DFT results

When ferroelectric t-BaTiO3(001) (P4mm) between (001)-oriented aluminum plates with no voltage across them (17 cation planes thick, ending in BaO, fcc Al strained to fit the film, started as one domain, polarity named as it started, planes counted from the interface that the polarization points away from) is calculated with r2SCAN+rVV10 (remark: not checked against measurements; the film split into two opposed domains, so its polarization and field are only means; an electrode reconstructed), the average Bader charge of the cations in cation plane 1 is 1.48 e, the average Bader charge of the cations in cation plane 2 is 2.22 e, the average Bader charge of the cations in cation plane 3 is 1.56 e, the average Bader charge of the cations in cation plane 4 is 2.26 e, the average Bader charge of the cations in cation plane 5 is 1.56 e and the average Bader charge of the cations in cation plane 6 is 2.27 e.

We ran r2SCAN+rVV10 on a shorted capacitor of wurtzite Zn0.67Mg0.33O (0001) between B-ended ZrB2(0001) electrodes (8 cation planes thick, ordered alloy with zigzag chains of the rarer cation, AlB2-type ZrB2 strained to fit the film, abrupt single-domain model, planes counted from the interface that the polarization points away from) (remark: not checked against measurements) and found that its average Bader charge of the cations in cation plane 1 is 1.41 e, its average Bader charge of the cations in cation plane 2 is 1.40 e, its average Bader charge of the cations in cation plane 3 is 1.40 e, its average Bader charge of the cations in cation plane 4 is 1.40 e, its average Bader charge of the cations in cation plane 5 is 1.40 e and its average Bader charge of the cations in cation plane 6 is 1.40 e.

We ran r2SCAN+rVV10 on a shorted capacitor of polar (Pca21) ZrO2 (001) between Mo(110) electrodes (8 cation planes thick, bcc Mo strained to fit the film, abrupt single-domain model, polarization counted from cubic fluorite, with 1/2 O added and 1/2 H added for each outermost cation at its top interface, polarized away from the top interface, planes counted from the interface that the polarization points away from) (remark: not checked against measurements) and found that its average Bader charge of the cations in cation plane 1 is 2.63 e, its average Bader charge of the cations in cation plane 2 is 2.68 e, its average Bader charge of the cations in cation plane 3 is 2.68 e, its average Bader charge of the cations in cation plane 4 is 2.68 e, its average Bader charge of the cations in cation plane 5 is 2.68 e and its average Bader charge of the cations in cation plane 6 is 2.68 e.

We ran r2SCAN+rVV10 on a shorted capacitor of polar (Pca21) Hf0.5Zr0.5O2 (111) between Pt(111) electrodes (6 cation planes thick, ordered alloy, fcc Pt strained to fit the film, abrupt single-domain model, polarization counted from cubic fluorite, with Si in place of all the outermost cations at its top interface, polarized toward the top interface, planes counted from the interface that the polarization points away from) (remark: not checked against measurements; an electrode reconstructed) and found that its average Bader charge of the cations in cation plane 1 is 2.62 e, its average Bader charge of the cations in cation plane 2 is 2.67 e, its average Bader charge of the cations in cation plane 3 is 2.67 e, its average Bader charge of the cations in cation plane 4 is 2.67 e, its average Bader charge of the cations in cation plane 5 is 2.66 e and its average Bader charge of the cations in cation plane 6 is 3.08 e.

When an orthorhombic (Pca2_1) ZrO2(111) ferroelectric capacitor with Ru(0001) electrodes at zero bias (6 cation planes thick, hcp Ru strained to fit the film, abrupt single-domain model, polarization counted from cubic fluorite, with 1/2 O added and 1/2 H added for each outermost cation at its top interface, polarized toward the top interface, planes counted from the interface that the polarization points away from) is calculated with r2SCAN+rVV10 (remark: not checked against measurements), the average Bader charge of the cations in cation plane 1 is 2.58 e, the average Bader charge of the cations in cation plane 2 is 2.68 e, the average Bader charge of the cations in cation plane 3 is 2.68 e, the average Bader charge of the cations in cation plane 4 is 2.68 e, the average Bader charge of the cations in cation plane 5 is 2.68 e and the average Bader charge of the cations in cation plane 6 is 2.63 e.

We ran r2SCAN+rVV10 on a short-circuit capacitor model of (001) ZrO2 in the monoclinic P21/c structure, contacted on both sides by TaN(111) with Ta termination (8 cation planes thick, clamped to the polar phase's lattice, twofold axis a along the polar phase's long axis, rock-salt TaN strained to fit the film, abrupt single-domain model, planes counted from an interface, mean of both sides) (remark: not checked against measurements) and found that its average Bader charge of the cations in cation plane 1 is 2.19 e, its average Bader charge of the cations in cation plane 2 is 2.66 e, its average Bader charge of the cations in cation plane 3 is 2.67 e and its average Bader charge of the cations in cation plane 4 is 2.67 e.

We ran r2SCAN+rVV10 on an orthorhombic (Pca2_1) ZrO2(001) ferroelectric capacitor with W(110) electrodes at zero bias (8 cation planes thick, bcc W strained to fit the film, abrupt single-domain model, polarization counted from cubic fluorite, polarized from bottom to top, with one O moved from the film's outermost layer into the electrode at the bottom interface, one per 80 Å², neutral cell, planes counted from the interface that the polarization points away from) (remark: not checked against measurements) and found that its average Bader charge of the cations in cation plane 1 is 2.43 e, its average Bader charge of the cations in cation plane 2 is 2.68 e, its average Bader charge of the cations in cation plane 3 is 2.68 e, its average Bader charge of the cations in cation plane 4 is 2.68 e, its average Bader charge of the cations in cation plane 5 is 2.68 e and its average Bader charge of the cations in cation plane 6 is 2.68 e.